1. B2 FeAl, (110) surface, 6.1 Å film: GGA-PBE surface energy 2.01 J/m2
2. cubic SrF$_2$ in Fm$\bar{3}$m, #225, (311) surface, 10.4 Å film: PET-MAD-S 1.6 (machine-learned potential) surface energy 1.02 J/m2; vs expt.: SrF2 (fluorite, Fm-3m): surface energy = 0.42 J/m² (controlled cleavage)
3. tungsten ruthenium oxide (WRuO$_4$) in Cmmm, #65, (100) surface, 6.8 Å film: PET-MAD-S 1.6 (machine-learned potential) surface energy 1.36 J/m2
4. Y-Ga-Pb compound YGaPb in P$\bar{6}$2m, #189, (10$\bar{1}$0) surface, 6.6 Å film: LDA (remark: doubtful: it includes the strain energy of another functional's geometry) surface energy 1.00 J/m2
5. platinum palladium nickel silicide (PtPd$_3$Ni$_2$Si$_3$) in Amm2, #38, (010) surface, 15.8 Å film: MACE-MPA-0 (machine-learned potential) surface energy 1.70 J/m2
6. L10 NiCu, (101) surface, 6.0 Å film: LDA surface energy 2.13 J/m2
7. CoFe in Cmmm, (100) surface, 8.3 Å film: GGA-PBEsol surface energy 2.89 J/m2
8. ω-Ti, (0001) surface, 12.1 Å film: GGA-PBE surface energy 1.86 J/m2; vs expt.: Ti (P63/mmc): mean surface energy = 1.7 J/m²
9. Ga2AlAs3 in Imm2, (010) surface, 6.0 Å film: optB88-vdW (remark: doubtful: it includes the strain energy of another functional's geometry) surface energy 0.78 J/m2
10. lead tin antimonide (PbSnSb$_2$) in R3m, #160, (11$\bar{2}$0) surface, 8.3 Å film: GGA-PBEsol (remark: doubtful: it includes the strain energy of another functional's geometry) surface energy 0.35 J/m2
11. HfZr2TiN2 in Amm2, (010) surface, 3.8 Å film: vdW-DF-C09 (remark: doubtful: it includes the strain energy of another functional's geometry) surface energy 2.69 J/m2
12. ilmenite-type LiNbO3 in R-3, (0001) surface, 9.4 Å film: GGA-PBEsol surface energy 0.28 J/m2
13. Bi2Sb2Te5Se in Cm, (010) surface, 4.3 Å film: GGA-PBE surface energy 0.17 J/m2
14. alpha-La$_2$S$_3$, (010) surface, 8.2 Å film: MACE-MPA-0 (machine-learned potential) surface energy 0.79 J/m2
15. Ni-Fe compound NiFe in P4/nmm, #129, (100) surface, 6.2 Å film: GGA-PBE surface energy 2.34 J/m2
16. Ti-Ga-Al compound Ti$_2$GaAl in Pmmm, #47, (110) surface, 9.2 Å film: GGA-PBEsol surface energy 1.83 J/m2
17. FePtNi in P3m1, (11-20) surface, 4.0 Å film: GGA-PBEsol surface energy 2.37 J/m2
18. Fe-Pt compound FePt in R$\bar{3}$m, #166, (11$\bar{2}$0) surface, 8.1 Å film: PET-OMat-S (machine-learned potential) surface energy 2.11 J/m2
19. Co-Ni-Al compound CoNiAl$_2$ in P2$_1$, #4, (001) surface, 13.7 Å film: EAM (force field) surface energy 2.63 J/m2
20. indium aluminum antimonide (InAlSb$_2$) in R3m, #160, (11$\bar{2}$0) surface, 4.5 Å film: GGA-PBE surface energy 0.35 J/m2
21. manganese bismuth arsenide (Mn$_2$BiAs) in P$\bar{6}$m2, #187, (11$\bar{2}$0) surface, 3.8 Å film: MACE-MPA-0 (machine-learned potential) surface energy 0.54 J/m2
22. VGaC2 in P3m1, #156, (11-20) surface plane, 5.1 Å thick layer: GGA-PBEsol surface energy 1.51 J/m2
23. lithium zinc silicide (Li$_2$ZnSi$_3$) in P3m1, #156, (11$\bar{2}$0) surface, 6.1 Å film: PET-OMat-S (machine-learned potential) surface energy 0.80 J/m2
24. indium telluride (InTe) in C2/m, #12, (110) surface, 12.4 Å film: GGA-PBEsol surface energy 0.24 J/m2
25. Ag$_5$Cl$_3$Br$_2$ in Immm, #71, (100) surface, 5.9 Å film: SevenNet-0 (machine-learned potential) surface energy 0.26 J/m2
26. D022 VPd$_3$, (100) surface, 3.8 Å film: WC surface energy 2.15 J/m2
27. LiZnPS4 in I-4, (100) surface, 8.6 Å film: GGA-PBEsol surface energy 0.31 J/m2
28. lutetium scandium phosphide (LuScP$_2$) in P4/mmm, #123, (110) surface, 5.4 Å film: PET-MAD-S 1.6 (machine-learned potential) surface energy 0.89 J/m2
29. Ni$_2$GeSi in Pmn2$_1$, #31, (010) surface, 15.7 Å film: LDA (remark: doubtful: it includes the strain energy of another functional's geometry) surface energy 2.19 J/m2
30. Fe-Pt-Ni compound Fe$_2$Pt$_3$Ni in P2/m, #10, (001) surface, 13.2 Å film: SevenNet-0 (machine-learned potential) surface energy 1.30 J/m2
31. B27 TiSi, (001) surface, 9.9 Å film: GGA-PBE (remark: doubtful: it includes the strain energy of another functional's geometry) surface energy 2.42 J/m2
32. rocksalt NiO, (110) surface, 8.7 Å film: rigid-ion Morse (force field) surface energy 2.07 J/m2